| crystal | symmetry | case | functional | free-carrier plasma energy [eV] |
|---|---|---|---|---|
| Sb5Te4 | P-3m1, #164 | - | r2SCAN, from the optical spectrum | 4.07 |
| CsAu2Zn | R-3m | - | r2SCAN, from the optical spectrum | 4.71 |
| Ca2PdGe3 | P6/mmm, #191 | - | r2SCAN, from the optical spectrum | 3.38 |
| ordered AuGa0.5Al1.5 | P-4m2, #115 | wavelength: 633, thickness: 10 | PBEsol, from the optical spectrum | 7.56 |
| Zr2Se2S | C2/m, #12 | - | r2SCAN, from the optical spectrum | 3.83 |
| RhAu3Sn4 | P-3m1, #164 | - | r2SCAN+rVV10, from the optical spectrum | 6.37 |
| Sr2Mg3In | P6_3/mmc, #194 | - | r2SCAN, from the optical spectrum | 3.01 |
| Y2MgRu2 | I4/mmm, #139 | - | r2SCAN, from the optical spectrum | 4.29 |
| LiCuAl2 | P-3m1 | - | r2SCAN, from the optical spectrum | 6.73 |
| CaScPt2 | Fm-3m, #225 | wavelength: 633, thickness: 10 | PBEsol, from the optical spectrum | 6.62 |
| Li2MgPb3 | P4/mmm, #123 | - | r2SCAN, from the optical spectrum | 8.30 |
| Na4BaTe2 | R-3m, #166 | - | r2SCAN+rVV10, from the optical spectrum | 1.54 |
| CoSe2Cl2 | P2/m, #10 | - | r2SCAN+rVV10, from the optical spectrum | 2.47 |
| SrNiCuSi | R3m | - | r2SCAN, from the optical spectrum | 5.04 |
| Ba7In2SbN2 | Cmmm, #65 | - | r2SCAN+rVV10, from the optical spectrum | 1.25 |
| AcNiSn3 | Cmmm, #65 | - | r2SCAN, from the optical spectrum | 3.56 |